First-principles data

When a neutral I_Se center in antimony selenoiodide (SbSeI) in Pnma (24-atom supercell) is calculated with PBE+D3(BJ), the average outward displacement of the defect's nearest neighbors is 0.194 angstrom and the displacement d_max of the most displaced host atom is 0.351 angstrom.
We ran PBE+D3(BJ) on a sheet of BiSb5Te9 in Cm (2 layers) and found that its mean nearest-neighbour distance is 3.028 angstrom, its thickness between the outermost atoms is 17.54 angstrom and its mean spacing of neighbouring layers is 10.07 angstrom.
We ran DFT (LDA) on Al4PtZn in I422 and found that its density of electronic states g(E) within roughly 0.2 eV on either side of the Fermi level is 0.349 states/eV per atom.
When a free-standing 2D crystal of bismuth telluride iodide (BiTeI) in P6_3mc (thickness of 2 layers) is calculated with r²SCAN+D4 (remark: doubtful), the IP is 5.36 eV.
When a GaN2Sc(11-20) slab in P3m1 (5.0 Å thick) is calculated with DFT-PBEsol, the theoretical electronic band gap is 1.56 eV.
We ran SevenNet-0 (machine-learned potential) on an AlAsBSb(11-20) slab in R3m (5.8 Å thick) and found that its surface energy per unit area is 0.15 J/m2.
We ran TPSS on GeO4Sn in I4_1md (remark: doubtful: it includes the strain energy of another functional's geometry) and found that its formation energy per atom is -1.68 eV atom⁻¹.
When a BaIn4(100) slab in I4/mmm (4.9 Å thick) is calculated with DFT-r2SCAN (remark: doubtful: it includes the strain energy of another functional's geometry), the surface energy per unit area is 0.58 J/m2.
When Cu2Ni in Fm-3m is calculated with DFT-HSE06, the theoretical electronic band gap is 0.00 eV.
When the (001) surface of InCl in Cmcm (6.8 Å film) is calculated with DFT-PBE, the conduction band minimum below the vacuum level is 3.07 eV.
When a C_N center (site 3 of 8) in Al3InN4 in P3m1 (doped with 4.17% carbon) is calculated with DFT-PBEsol (remark: doubtful), the total magnetic moment per cell is 0.181 Bohr magnetons and the largest local spin magnetic moment μ_spin is 0.049 Bohr magnetons.
When CGaMo2 MAX phase (+1.2% biaxial strain in the (0001) plane, indexed on the ordered cell) is calculated with WC, the density of electronic states g(E) within roughly 0.4 eV on either side of the Fermi level is 0.583 states/eV per atom.